Simulation summary

When SrAgGe2 (space group Pnma) is calculated with r2SCAN, the energy of formation is -0.43 eV per atom. We ran r²SCAN+D4 on trigonal CdSb4Se7 (space group P-3m1, no. 164) and found that its energy of formation is -0.34 eV per atom. When cubic Gd6Ni12Ga4H (space group Im-3m, no. 229) is calculated with r2SCAN, the energy of formation is -0.51 eV per atom. When trigonal ScGeTe3 (space group P-31m, no. 162) is calculated with r²SCAN+rVV10, the energy of formation is -0.77 eV per atom. When triclinic Tm7Ta8AgC16 (space group P-1, no. 2) (no spin) is calculated with r2SCAN, the energy of formation is -0.55 eV per atom. When Na6MgO4 (space group P63mc) is calculated with r²SCAN+rVV10, the energy of formation is -1.67 eV per atom. We ran r²SCAN+rVV10 on Au2Sn3 (space group P63/mmc) and found that its energy of formation is -0.09 eV per atom. When monoclinic La4CoBr5 (space group C2/m, no. 12) is calculated with r2SCAN, the energy of formation is -1.63 eV per atom. When trigonal ScGeSe (space group P-3m1, no. 164) is calculated with r²SCAN+rVV10, the energy of formation is -1.08 eV per atom. We ran r2SCAN on monoclinic CaGaH5 (space group P21, no. 4) and found that its energy of formation is -0.25 eV per atom. When Mn5Ga6 (space group C2/m) (no spin) is calculated with r2SCAN, the energy of formation is 0.28 eV per atom. We ran HSE06 on ZnIn2GeN4 (space group I-42m) and found that its energy of formation is -0.05 eV per atom. We ran r2SCAN on tetragonal Rb16SrHg7F32 (space group P4/mmm, no. 123) and found that its energy of formation is -2.50 eV per atom. When cubic Sn3GeTe4 (space group Pm-3m, no. 221) is calculated with r²SCAN+rVV10, the energy of formation is -0.20 eV per atom. When triclinic Pd8GeSe15O40 (space group P1, no. 1) is calculated with HSE06+D3, the energy of formation is -0.66 eV per atom. We ran r²SCAN+rVV10 on orthorhombic Pb2Bi2Se5 (space group Pnma, no. 62) and found that its energy of formation is -0.51 eV per atom. When rhombohedral SrMg6Al2 (space group R-3m, no. 166) is calculated with r²SCAN+rVV10, the energy of formation is 0.05 eV per atom. We ran PBEsol on orthorhombic Sc3RhO (space group Cmcm, no. 63) and found that its energy of formation is -1.64 eV per atom. When rhombohedral YHfN2 (space group R-3m, no. 166) is calculated with LDA, the energy of formation is -2.15 eV per atom. We ran r²SCAN+rVV10 on monoclinic Sc4CNS2 (space group P2/m, no. 10) and found that its energy of formation is -1.90 eV per atom. We ran r²SCANh on cubic HgCd3Te4 (space group P-43m, no. 215) and found that its energy of formation is -0.52 eV per atom. We ran r²SCAN+rVV10 on cubic K3AlF6 and found that its energy of formation is -3.46 eV per atom. As measured, K3AlF6 (I41/a) has a formation enthalpy of -3326.3 kJ/mol (298 K). When tetragonal BaCo2Ge2 (space group I4/mmm, no. 139) is calculated with r2SCAN, the energy of formation is -0.33 eV per atom. When rhombohedral Na2Co(CO3)2 (space group R-3, no. 148) is calculated with r²SCAN+rVV10, the energy of formation is -1.69 eV per atom.